rhombohedral intermetallic Pd5Pb (R32) | MACE-MPA-0 (machine-learned potential) (remark: without LO-TO splitting) | highest zone-center phonon 171 cm-1
rhombohedral ordered Sc0.4In0.4Al0.2N (R-3m) | DFT (LDA) | hole mass (harmonic mean over directions) 0.645 m_e
rhombohedral yttrium nitride (Y2N) (R-3m), cell parameters taken from In2N | DFT-r2SCAN (remark: without LO-TO splitting) | highest zone-center phonon 451 cm-1
tetragonal zinc hafnium nitride (ZnHfN2) (I-42d) | PET-OMat-S (machine-learned potential) | bulk modulus 137 GPa
trigonal strontium cadmium iodide (Sr2CdI6) (P-31m), at 1.5 gigapascals | PET-OMat-S+D3(BJ) (machine-learned potential) (remark: without LO-TO splitting) | highest zone-center phonon 152 cm-1
tetragonal BaCuPF (P4/nmm), cell parameters taken from BaMnPF | HISS (remark: without LO-TO splitting) | highest zone-center phonon 252 cm-1
rhombohedral In3Al4P4Bi3 (R3m) | rMS-RPBEl (remark: doubtful: it includes the strain energy of another functional's geometry) | formation energy -0.17 eV/atom
monoclinic ordered CsK1.5Na0.5H2F (C2), +1.5% (001) biaxial strain | mTASK | computed smallest direct gap 7.363 eV
monoclinic Ag3SbS2Se2 (C2) | PET-OMAD-S (machine-learned potential) | formation energy -0.08 eV/atom
tetragonal ordered Mg1.5Zn1.5Y2Mn (I4/mmm) | DFT-PBEsol (remark: doubtful: the cell and its end members may not have kept one structure) | energy of mixing from Mg3Y2Mn and Zn3Y2Mn in the P4/mmm structure 32.92 meV/atom
trigonal niobium tungsten vanadium carbide (Nb2W2VC5) (P3m1) | DFT-PBEsol | elastic constant C33 814.1 GPa | elastic constant C44 110.1 GPa | Poisson's ratio (Hill average) 0.288 | longitudinal speed of sound in a polycrystal 7.213 km/s | transverse speed of sound in a polycrystal 3.936 km/s | elastic Debye temperature 597.8 K
rhombohedral copper tin antimonide (Cu4SnSb) (R-3m) | DFT-r2SCAN | formation energy 0.16 eV/atom